Calculated properties

When triclinic CdSb₆S₈I₄ in No. 2 is calculated with DFT-r2SCAN, the lattice constant a is 8.201 Å, the lattice constant b is 9.089 Å and the c-axis lattice parameter is 9.092 Å.
We ran DFT-r2SCAN on HfPtNiZn in I-4m2 and found that its lattice constant a is 3.982 Å, its c-axis lattice parameter is 7.484 Å, its ρ_calc is 13.93 g/cm^3, its mean nearest-neighbour distance is 2.732 Å and its min. internuclear distance is 2.732 Å.